Computed values

## PtTa [#129]
EAM (force field) results
remark: doubtful: it relaxed to a cell whose proportions differ from the given one's by over 8%
frequency of the lowest Γ-point optical mode (negative values denote imaginary frequencies): 91.41 cm^-1

## Ba$_{3}$S$_{4}$Sn [#25], pressurized to 8 GPa
r2SCAN results
density: 5.212 g/cm³
average nearest-neighbor distance: 2.830 Å
shortest Sn nearest-neighbour distance: 2.566 Å
maximum distance from Sn to its first-shell neighbors: 2.690 Å
volume change: -16.42 %